| Formula | Space group | Theory | Field gradient Vzz (Mg) [×10²¹ V/m²] | Field gradient's asymmetry (Mg) | Quadrupole coupling size (Mg) [MHz] | Highest NQR line (Mg) [MHz] |
|---|---|---|---|---|---|---|
| rhombohedral MgCu8In3 | R3m | r2SCAN | -0.13 | 0.00 | 0.603 | 0.181 |